{"compound": "bare Ru(0001) slab", "system": "pivalic acid adsorbed, at a gas pressure of 10 Pa, in a 1.01 nm² simulation cell", "method": "transition-state theory on optB88-vdW//r²SCAN+rVV10", "remark": "not checked against measurements", "log10 θeq of the intact molecule at 250 °C, neglecting reactions": -2.9}
{"compound": "isolated neutral Mo–Xe diatomic system", "system": "ΔE = E_pair − ΣE_atom, lowest electronic state identified", "method": "scalar-relativistic MP2", "remark": "not checked against measurements", "interaction energy at a separation of 0.35 Å [eV]": 8668.3, "interaction energy at a separation of 0.4 Å [eV]": 5972.9, "interaction energy at a separation of 0.45 Å [eV]": 4307.3, "interaction energy at a separation of 0.5 Å [eV]": 3209.0, "interaction energy at a separation of 0.6 Å [eV]": 1845.0, "interaction energy at a separation of 0.7 Å [eV]": 1071.9}
{"compound": "hydroxylated alpha-phase Al2O3 (0001) with 15.3 × 10¹⁴ bridging OH groups per cm²", "system": "F atom (in HF, which has no bond to the surface; bonded to H; accepting 2 H bonds from O, donating an H bond to O) of reacted F2 (split into F (on O) and HF (with H from the slab, with no bond to the surface)), adsorbed at an areal density of 0.73/nm²", "method": "r²SCAN ΔSCF on r²SCAN+rVV10 geometries", "remark": "its lab check passed, but had no case like this; other products may be lower", "EB(F 1s) (adsorbate-free surface E_vac = 0, calibrated to one experimental line) [eV]": 689.73}
{"compound": "Si(111) surface with each topmost Si atom bonded to one H atom", "system": "etch step (*Si)SiCl3 + H2O(g) → *SiH + SiCl3(OH)(g) (H2O breaking the last Si-Si back bond), A_cell = 1.15 nm²", "method": "r²SCAN+rVV10", "ΔE_ZPE, adsorbed reactant to TS [eV]": -0.06, "ZPE correction to the transition-state energy relative to the separated reactants [eV]": -0.03, "ZPE(adsorbed reactant state) − ZPE(separated reactants) [eV]": 0.03, "ZPVE term in ΔEr (sep. reactants → sep. products) [eV]": -0.02}
{"compound": "hole-induced peroxide defect (self-trapped holes, net charge +2) in amorphous In-Ga-Zn oxide of atomic ratio In:Ga:Zn = 2:1:2", "system": "on atoms within a few Å of an O site at the top of the valence band, originally bonded to Ga at 1.90 Å, Zn at 1.94 Å, Zn at 2.04 Å, In at 2.11 Å", "method": "r²SCAN", "remark": "a learned potential made the glass; not checked against measurements, and a related check on crystals missed; a single hole may be bound too weakly; one site in one model; includes a lasting rearrangement of the glass; the holes would rather be in the valence band", "correlation energy U [eV]": 0.12}
{"compound": "gas-phase reaction MnCp(CO)2(PF3) → MnCp(CO)(PF3) + CO", "method": "ωB97M(2)//PBE0-D3(BJ)", "remark": "this method missed its lab check; far from the other functionals; a ground state's spin is unsure", "enthalpy of bond dissociation at 298 K [kJ/mol]": 325.8}
{"compound": "amorphous SiO2 film surface with an areal OH density of 4.1/nm²", "system": "reaction GeH4 → GeH3* + H* (with the H going to the surface's O, opening one of the surface's Si-O bonds), in-plane cell area 1.45 nm²", "method": "rev-vdW-DF2//r²SCAN+rVV10", "remark": "r2SCAN+rVV10 missed its lab check on barriers; one patch of a glass that a learned potential made; the reference surface relaxed to a lower form; the slab has a lower form", "Ea from the adsorbed state [eV]": 2.37, "ETS − E(separated reactants) [eV]": 2.08}
{"compound": "S substituting for Ni at the coincidence interface of Pnma NiSi(010) with two sheets of graphene", "system": "one solute atom in 1.13 nm², cells matched 4:21 at the surfaces, in-plane twist 12.6°, graphene strains 2.4% and 1%", "method": "r²SCAN+rVV10", "remark": "not checked against measurements; an idealized interface, with no sites tried inside the graphene; the solute relaxes over 1 Å off that site", "solute binding energy at the most stable site relative to a substitutional site in bulk NiSi, negative if bound [eV]": -4.48}
{"compound": "amorphous oxide of In and Zn in the atomic ratio 1:3", "system": "O atom (bonded to 4 In; 3.55 Å from the defect) at interstitial H (charge +1; as a hydroxyl; nearest metals Zn at 2.1 Å, Zn at 2.4 Å, In at 2.6 Å, In at 2.7 Å and Zn at 2.7 Å)", "method": "r²SCAN", "remark": "such values missed their lab check; a learned potential made the glass; includes a lasting rearrangement of the glass", "C_Q(¹⁷O) [MHz]": -2.23, "EFG asymmetry parameter η": 0.40}
{"compound": "m-O2Zr", "system": "Sn_Zr defect, charge +1, spin 1/2, about C1 symmetry, nucleus: O with 2 Zr at 2.07 to 2.10 Å and 1 Sn at 2.11 Å, 2.71 Å from the atom with the most spin", "method": "HSE06", "a_iso(¹⁷O) [MHz]": -4.57, "uniaxial hyperfine constant b of the oxygen-17 nucleus (A∥ = a + 2b) [MHz]": -6.89, "CQ(¹⁷O) [MHz]": -1.69, "EFG asymmetry parameter η": 0.52, "atomic spin population (Voronoi partitioning) [electrons]": 0.037, "s-orbital spin population in the atom's PAW sphere [electrons]": 0.001}
{"compound": "amorphous Si2N2O with 1.7 NH2, 3.4 OH and 3.4 NH per nm²", "system": "etch step (*NH)2(*O)Si(OH) + HF(g) → (*NH)(*O)SiF(OH) + *NH2 (HF breaking the Si-N back bond), at the Si that starts bonded to O at 1.62, O at 1.66, N at 1.70 and N at 1.73 Å, whose 1.73 Å bond breaks, 1.18 nm² cell", "method": "HSE06-D3(BJ)//r²SCAN+rVV10", "remark": "its edge-sharing tetrahedra may be unusually reactive; one patch of a glass that a learned potential made; one site of one small amorphous model; the surface is metastable, as it has a lower form", "computed electronic gap of the thin slab model with surface-bound products, counting surface states [eV]": 4.87}
{"compound": "Ga2O3 (amorphous)", "system": "O atom (neighbours Ga at 1.83 Å (which has 4 O), Ga at 1.84 Å (4 O), Ga at 1.90 Å (3 O); 2.99 Å from the defect) at an O vacancy holding one H (charge 0; as H on metal; the missing O was bonded to 4 Ga; nearest metals Ga at 1.6 Å, Ga at 2.0 Å, Ga at 2.2 Å, Ga at 2.2 Å and Ga at 3.3 Å)", "method": "LAK on r²SCAN geometries", "remark": "not checked against measurements; a learned potential made the glass; it may ionize in a larger cell; this form is never the stable one in HSE06", "A_iso(¹⁷O) [MHz]": -106, "¹⁷O hyperfine coupling Axx (smallest-magnitude principal value) [MHz]": -97.0, "principal ¹⁷O hyperfine coupling constant of intermediate magnitude [MHz]": -97.0, "principal ¹⁷O hyperfine coupling constant of largest magnitude [MHz]": -123}
{"compound": "hydrogenated silicon-rich silicon nitride (SRN, a-SiN:H, H atomic fraction 13%) represented by Si52N56H16", "system": "reaction Si-N + HF → Si-F + H-N of one molecule with one Si-N bond, at one 1.75 Å bond picked as typical, with the attacked Si bonded to 1 H and 3 N, and the leaving N to 3 Si at angles of 108° and 125° to the bond, at the transition state", "method": "r²SCAN+rVV10", "remark": "the glass is a bond-switching model; the attacked bond doesn't fully break", "imaginary frequency ν‡ with the rest of the glass network frozen [cm-1]": 251, "d(Si–N) between the attacked and leaving atoms [Å]": 1.85, "Si–F distance (attacked atom to the molecule's F) [Å]": 2.16, "distance between the F of the molecule and the transferred H [Å]": 1.38, "r(leaving N···transferred H) [Å]": 1.13}
{"compound": "OH-terminated a-InGaZnO4 (rearranged) after substitution of Cl for 1.7 OH per nm²", "system": "removal of one surface atom as ZnCl2(g), 1.16 nm² slab cell", "method": "rev-vdW-DF2//r²SCAN+rVV10", "remark": "not checked against measurements; an upper bound; one patch of a glass that a learned potential made", "removal energy at the easiest site found, with any ligands taken from the surface [eV]": 4.07}
{"compound": "BiPd", "space_group": "Cmc2_1", "system": "DFT-r2SCAN optimised structure, b0 < a0 < c0", "method": "r²SCAN with spin–orbit coupling + Boltzmann transport with a constant mean free path", "remark": "not checked against measurements", "transverse Lorentz-force magnetoresistance Δρ/ρ (mean over three axes, B × MFP = 100 T nm) [%]": 2.4, "transverse Lorentz-force magnetoresistance Δρ/ρ (mean over three axes, B × MFP = 1000 T nm) [%]": 51, "three-axis-averaged longitudinal orbital magnetoresistance at Bλ = 100 T·nm [%]": 0.89, "three-axis-averaged longitudinal orbital magnetoresistance at Bλ = 1000 T·nm [%]": 15}
{"compound": "AlRh", "space_group": "Pm-3m", "system": "C_i defect, most favorable position, C surrounded by 2 Al and 4 Rh atoms, supplied by CH4 decomposition with H2 evolution", "method": "r²SCAN", "remark": "not checked against measurements", "solution energy E_sol excluding zero-point energy [eV]": 5.84, "solution energy E_sol including zero-point energy [eV]": 5.29}